{"compound": "rock-salt CaTe", "space_group": "Fm-3m", "system": "+4.5% biaxial strain in the (110) plane", "method": "DFT (PBEsol)", "energy relative to the unstrained cell [meV/atom]": 28.98, "mean in-plane stress, positive in tension [GPa]": 3.129}
{"compound": "Ba₂Cu₃AgO₄", "space_group": "C2/m", "system": "+1% [010] uniaxial strain", "method": "r2SCAN+rVV10", "energy relative to the unstrained cell [meV/atom]": 0.433, "uniaxial stress, positive in tension [GPa]": 0.833}
{"compound": "SrSeO₄", "space_group": "I4₁/a", "system": "under biaxial strain of -2.25% in the (001) plane", "method": "DFT-LDA", "energy relative to the unstrained cell [meV/atom]": 7.925, "mean in-plane stress, positive in tension [GPa]": -4.067}
{"compound": "In₅SnSb₃Te", "space_group": "P1", "system": "ε = -3.6% along [010], all other strain components zero", "method": "PET-OMat-S (machine-learned potential)", "energy relative to the unstrained cell [meV/atom]": 8.942, "uniaxial stress, positive in tension [GPa]": -2.229}
{"compound": "C", "space_group": "Fd3̄m", "system": "under +3.38% shear between [001] and [110]", "method": "DFT (PBEsol)", "energy relative to the unstrained cell [meV/atom]": 11.48, "shear stress [GPa]": 19.36}
{"compound": "V₄Cr", "space_group": "R3̄m", "system": "under +2.25% shear between [112̄0] and [0001]", "method": "MACE-MPA-0 (machine-learned potential)", "energy relative to the unstrained cell [meV/atom]": 1.627, "shear stress [GPa]": 1.786}
{"compound": "ordered MgSe₀.₅Te₀.₅", "space_group": "R3̄m", "system": "+0.5% [11̄00] uniaxial strain", "method": "LAK", "energy relative to the unstrained cell [meV/atom]": 0.165, "uniaxial stress, positive in tension [GPa]": 0.464}
{"compound": "Be3MgSeTe3", "space_group": "R3m", "system": "-0.8% uniaxial strain along [0001]", "method": "PET-OMat-S (machine-learned potential)", "energy relative to the unstrained cell [meV/atom]": 0.558, "uniaxial stress, positive in tension [GPa]": -0.899}
{"compound": "fluorite-type NiSi₂", "system": "under biaxial strain of +2.25% in the (110) plane", "method": "GFN1-xTB (tight binding)", "energy relative to the unstrained cell [meV/atom]": 3.965, "mean in-plane stress, positive in tension [GPa]": 1.773}
{"compound": "V₂Pt₃Zn", "space_group": "P4/mmm", "system": "ε = +1.5% along [001], all other strain components zero", "method": "SevenNet-l3i5 (machine-learned potential)", "energy relative to the unstrained cell [meV/atom]": 2.265, "uniaxial stress, positive in tension [GPa]": 3.189}
{"compound": "V₂MoO₈", "space_group": "Cmm2", "system": "+2% [001] uniaxial strain", "method": "DFT (PBEsol)", "energy relative to the unstrained cell [meV/atom]": 0.578, "uniaxial stress, positive in tension [GPa]": 0.655}
{"compound": "alpha-cristobalite GeO2", "space_group": "P41212", "system": "+2% biaxial strain in the (110) plane", "method": "DFT (PBEsol)", "energy relative to the unstrained cell [meV/atom]": 1.516, "mean in-plane stress, positive in tension [GPa]": 0.809}
{"compound": "Al₃N₂P", "space_group": "P3m1", "system": "under +4.5% shear between [0001] and [112̄0]", "method": "SevenNet-0 (machine-learned potential)", "energy relative to the unstrained cell [meV/atom]": 3.944, "shear stress [GPa]": 2.121}
{"compound": "Ba4BiAsO8", "space_group": "Cmmm", "system": "+1.5% uniaxial strain along [100]", "method": "r2SCAN+D3(BJ)+SOC", "energy relative to the unstrained cell [meV/atom]": 1.516, "uniaxial stress, positive in tension [GPa]": 1.944}
{"compound": "Si6GeC5", "space_group": "P31m", "system": "+4.5% shear strain between [1-100] and [0001]", "method": "DFT (PBEsol)", "energy relative to the unstrained cell [meV/atom]": 8.488, "shear stress [GPa]": 5.144}
{"compound": "ordered Si₀.₅Ge₀.₂₅Sn₀.₂₅", "space_group": "Fmm2", "system": "+0.5% [001] uniaxial strain", "method": "PET-OMat-S (machine-learned potential)", "energy relative to the unstrained cell [meV/atom]": 0.070, "uniaxial stress, positive in tension [GPa]": 0.274}